Computed values

* EuIO6Zn (P312): r2SCAN electron effective mass in the ab plane 8.8 m₀, effective mass of electrons along the crystallographic c axis 6.2 m₀
* H4InRb (I41/a): r2SCAN electron effective mass in the ab plane 0.46 m₀, effective mass of electrons along the crystallographic c axis 0.59 m₀
* LaTe6Y3 (P21/m): r2SCAN+rVV10 electron effective mass me* along the b direction 0.41 m₀, electron mass 5° off the ab-plane normal 1.1 m₀, electron effective mass at 5° from the a axis 2.2 m₀
* BeCdSn2As4 (I-42m): r2SCAN+rVV10 electron effective mass in the ab plane 0.12 m₀, effective mass of electrons along the crystallographic c axis 0.14 m₀
* Ac2AgUS6 (R3): r2SCAN+rVV10 electron effective mass in the ab plane 2.7 m₀
* Cl8Na2Sn3 (C2/m): r2SCAN+rVV10 electron effective mass me* along the b direction 0.48 m₀, effective mass mn* for electrons 7° away from the c axis 0.59 m₀, electron effective mass m* along a direction tilted 7° from the reciprocal axis a* 2.1 m₀
* phosphammite (H9N2O4P): r2SCAN+rVV10 effective mass of electrons normal to the (100) plane 0.51 m₀, effective mass of electrons along the crystallographic c axis 0.52 m₀, electron effective mass me* along the b direction 0.52 m₀
* C12H8Cl2CoN4 (Fdd2): r2SCAN+rVV10 effective mass of electrons along the crystallographic c axis 32 m₀
* Rb3ScNp2O9 (P-3m1): r2SCAN electron effective mass in the ab plane 3.7 m₀, effective mass of electrons along the crystallographic c axis 12 m₀
* La2NiMnO6 (C2/m): r2SCAN+U electron effective mass me* along the b direction 0.91 m₀, effective mass mn* for electrons 3° away from the c axis 1.1 m₀, electron effective mass m* along a direction tilted 3° from the reciprocal axis a* 1.9 m₀
* DyHoGeCl2 (P3m1): r2SCAN+rVV10 electron effective mass in the ab plane 0.21 m₀, effective mass of electrons along the crystallographic c axis 0.95 m₀
* Br4Cl2PaRb2 (C2/m): r2SCAN+rVV10 electron effective mass me* along the b direction 3.3 m₀, electron effective mass along the a axis 22 m₀
* silver titanate (C2/c): r2SCAN electron effective mass m* along a direction tilted 21° from the reciprocal axis a* 0.79 m₀, electron effective mass me* along the b direction 0.83 m₀, effective mass mn* for electrons 21° away from the c axis 3.4 m₀
* GaLaOS2 (Pca21): r2SCAN effective mass of electrons along the crystallographic c axis 1.4 m₀, electron effective mass along the a axis 1.5 m₀, electron effective mass me* along the b direction 4.0 m₀
* Ag3Cs2RbSb2 (R-3m): r2SCAN+rVV10 electron effective mass in the ab plane 0.32 m₀, effective mass of electrons along the crystallographic c axis 1.4 m₀
* C13H12O2S2 (P21): r2SCAN+rVV10 electron effective mass me* along the b direction 6.5 m₀, effective mass mn* for electrons 19° away from the c axis 14 m₀, electron effective mass m* along a direction tilted 19° from the reciprocal axis a* 16 m₀
* GeLi5P3 (P21/c): r2SCAN electron mass 4° off the ab-plane normal 0.57 m₀, electron effective mass me* along the b direction 1.1 m₀, electron effective mass at 4° from the a axis 1.3 m₀
* C4H5ClN2O4 (P21/c): r2SCAN+rVV10 electron effective mass at 2° from the a axis 5.2 m₀, electron effective mass me* along the b direction 10 m₀, electron mass 2° off the ab-plane normal 38 m₀
* riotintoite (Al(SO4)(OH)·3H2O): r2SCAN+rVV10 electron effective mass at 26° from the normal to the ac plane 0.54 m₀, electron effective mass perpendicular to that direction 0.52 m₀
* Cl8CsH2W (P-1): r2SCAN+U+rVV10 electron effective mass me* along the b direction 2.3 m₀, effective mass mn* for electrons 14° away from the c axis 20 m₀
* Cd2GaLiSe4 (I-4): r2SCAN+rVV10 electron effective mass in the ab plane 0.17 m₀, effective mass of electrons along the crystallographic c axis 0.18 m₀
* Rb2Pd3S4 (Fmmm): r2SCAN electron effective mass along the a axis 0.68 m₀, effective mass of electrons along the crystallographic c axis 1.2 m₀, electron effective mass me* along the b direction 2.0 m₀
* Al2As4Ca3 (Pnnm): r2SCAN effective mass of electrons along the crystallographic c axis 0.13 m₀, electron effective mass me* along the b direction 1.4 m₀, electron effective mass along the a axis 1.8 m₀
* HOSeY (P21/m): r2SCAN electron effective mass me* along the b direction 0.90 m₀, me* (⊥ ab) 1.2 m₀, electron effective mass along the a axis 1.4 m₀
* AsCaMgPSr (Cmc21): r2SCAN+rVV10 electron effective mass along the a axis 0.17 m₀, effective mass of electrons along the crystallographic c axis 0.80 m₀, electron effective mass me* along the b direction 0.96 m₀
* AgMn2O6Pa (R3): r2SCAN+U electron effective mass in the ab plane 2.2 m₀, effective mass of electrons along the crystallographic c axis 1.8 m₀
* C3H3AgN2O3S (P21/c): r2SCAN+rVV10 electron effective mass m* along a direction tilted 31° from the reciprocal axis a* 1.4 m₀, electron effective mass me* along the b direction 1.6 m₀, effective mass of electrons at an angle of 4° to [10−1] 3.3 m₀
* CsC4O3N2H4I (P-1): r2SCAN effective mass mn* for electrons 3° away from the c axis 15 m₀, electron effective mass at 3° from the normal to the ac plane 20 m₀
* FeIn2K3O6 (C2/m): r2SCAN+U electron effective mass me* along the b direction 1.2 m₀, electron effective mass along the a axis 1.5 m₀, me* (⊥ ab) 6.4 m₀
* MnO8V3 (C2): r2SCAN+U effective mass mn* for electrons 10° away from the c axis 9.6 m₀, electron effective mass at 10° from the a axis 22 m₀, electron effective mass me* along the b direction 32 m₀
* AgLaO4Ti (P4/nmm): r2SCAN electron effective mass in the ab plane 0.65 m₀, effective mass of electrons along the crystallographic c axis 1.7 m₀
* CrKO6Os (P312): r2SCAN electron effective mass in the ab plane 7.3 m₀, effective mass of electrons along the crystallographic c axis 14 m₀